Computed values

| Compound | Case | Method | Remark | Heaped or upright minus flat-lying energy difference [eV] |
|---|---|---|---|---|
| Ni4 cluster adsorbed on clean GaN(10-10) | no chemical reaction with the support | HSE06+D3(BJ)//r2SCAN+rVV10 | the same calculation in r2SCAN+rVV10 missed its lab check | 1.19 |